Computed values

Q: What does r2SCAN give for triclinic TaNbAs4 in P1, #1?
A: The volume per atom is 18.1 Å³/atom.

Q: What does evGW0@r2SCAN give for monoclinic CaClI in C2/m, #12 (-1.5% [001] uniaxial strain)?
A: The computed minimum vertical band gap is 7.018 eV.